Calculated properties

| Formula | Space group | Theory | Result | observed |
|---|---|---|---|---|
| Ag3LiO2 | Ibam, #72 | HSE | calculated band gap 1.86 eV | - |
| VMnO3 | Cc, #9 | r2SCAN+U | theoretical density 4.88 g cm⁻³ | - |
| AlSrSiN3 | Cc, #9 | r²SCAN | theoretical density 4.18 g cm⁻³; E_hull (compound itself excluded from the hull) 5 meV/atom; cohesive energy (E_coh) 5.54 eV per atom | AlSrSiN3 (orthorhombic, Cmc21): density 4.145 g/cm³ (calculated from X-ray cell) |
| Al3MoO6 | R32 | r2SCAN+U | maximum atomic magnetic moment μ_max 1.58 μB; spontaneous magnetization 0.00 T; energy change from FM to the most stable non-FM ordering -869 meV per magnetic atom | - |
| Ni3Li5Si4 | P-3m1, #164 | r²SCAN | cell volume per atom 11.6 Å3/atom | - |
| Ba2NaIO6 | Fm-3m, #225 | PBEsol, at 300 K with vibrations | atomic volume at 300 K with phonon contributions (PBEsol) 14.67 Å3/atom | - |
| Cr3Fe2Na5S10 | C2/m, #12 | r²SCAN | maximum atomic magnetic moment μ_max 3.83 μB; spontaneous magnetization 0.00 T; energy change from FM to the most stable non-FM ordering -55 meV per magnetic atom | - |
| LaAcBiI5 | C2/m | r2SCAN+D4 | theoretical density 6.17 g cm⁻³; E_hull (compound itself excluded from the hull) 34 meV/atom | - |